Calculated properties

Crystal	Space group	Case	Theory	Remark	Result
Pt2AgAu5	I4/mmm	-1% uniaxial strain along [110]	PET-OMAD-S (machine-learned potential)	-	cell volume per atom 16.3 A^3/atom
Pd3Mg2In	P-3m1	-	GGA-PBEsol	-	enthalpy of formation -0.69 eV per atom
rhombohedral C2MgN4Zn	R-3m	1/1 superlattice	HSE06+BSE	-	exciton binding energy (lowest direct state) 0.782 eV; real part of the complex refractive index at 589 nm with excitonic effects 2.024
cubic Pt4SiSn3Ti4	P-43m	-	HSE	doubtful: it includes the strain energy of another functional's geometry	alloy formation enthalpy from the F-43m parent compounds TiPtSn and TiPtSi 16.59 meV atom⁻¹
monoclinic HgK2SSe3Sn	Cm	-	GGA-PBEsol	-	cell volume per atom 30.3 A^3/atom
cubic AlLiMoOs	F-43m	under biaxial strain of -2.4% in the (001) plane	r²SCAN	without LO-TO splitting	ω_max(Γ) 489 1/cm
B2 AlPd	-	under biaxial strain of +1.2% in the (001) plane	r²SCAN	doubtful: the k-mesh, or the interpolation on it, may be too coarse	cell volume per atom 14.3 A^3/atom
orthorhombic GeO4Ti	Cmmm	-0.75% strain applied along the [001] axis	r²SCAN	-	E(ε) − E(0) 0.817 meV atom⁻¹; uniaxial normal stress (compression negative) -3.310 GPa
monoclinic CaO5Zn4	C2/m	-	GGA-PBEsol	-	Hill shear modulus 63.80 GPa; Young's modulus E in the Hill approximation 168.6 GPa; Poisson's ratio from the Hill-averaged bulk and shear moduli 0.321; longitudinal sound speed in the polycrystalline material 6.309 km s⁻¹; transverse elastic wave velocity in the polycrystal 3.238 km s⁻¹
monoclinic magnesium sesquicarbide	C2/m	under biaxial strain of +1.5% in the (100) plane	PET-MAD-S 1.6 (machine-learned potential)	without LO-TO splitting	ω_max(Γ) 1743 1/cm
rhombohedral CaSeTe3Zn3	R3m	-	LDA	-	electron effective mass m* 0.11 m_0
rhombohedral CaGa3LiRu	R3m	under biaxial strain of +1.5% in the (0001) plane	PET-OMAD-S (machine-learned potential)	-	cell volume per atom 17.5 A^3/atom
cubic AlO6Pb2Ta	Fm-3m	-	LDA	-	electron effective mass m* 0.26 m_0
hexagonal AlC2Ti5	P-6m2	-	GGA-PBEsol	-	frequency of the lowest Γ-point optical mode (negative values denote imaginary frequencies) 86.31 1/cm; ab-plane electron-phonon resistivity at 300 K 21.67 μΩ·cm; 300 K lattice-scattering resistivity along c 185.5 μΩ·cm; λ_e-ph 0.727; 300 K electron mean free path 7.639 nm
rhombohedral Al4BiGaP4	R3m	-	PET-OMat-S (machine-learned potential)	-	bulk modulus B 67 GPa
orthorhombic Au8NbV	Cmmm	-	r²SCAN	-	frequency of the lowest Γ-point optical mode (negative values denote imaginary frequencies) 43.88 1/cm